We ran rev-vdW-DF2 on bilayer CdCl₂ (antiparallel, AbC AcB stacking) (sites lettered from the bottom, anions in capitals) (remark: not checked against measurements) and found that its energy of the valence band top measured from the vacuum level above is -8.105 eV and its vacuum-aligned CBM (top-side vacuum reference) is -4.476 eV.
When an antiparallel bilayer of CdI₂-structured ZnCl₂ atop GaS in the AbbA BaC stacking order (sites lettered from the bottom, anions in capitals, strained to a common lattice) is calculated with rev-vdW-DF2 with spin-orbit coupling (remark: not checked against measurements), the valence band maximum with respect to the top-side vacuum level, at 0.27 of the Γ→K distance is -6.367 eV, the fraction of the VBM state localized on layer 1 from the bottom is 96 %, the fraction of the VBM state localized on layer 2 from the bottom is 4 %, the zone-center conduction-band minimum (CBM) measured from the upper-surface vacuum level is -3.885 eV, the wavefunction weight on layer 1 from the bottom at the conduction band edge Ec is 76 % and the wavefunction weight on layer 2 from the bottom at the conduction band edge Ec is 24 %.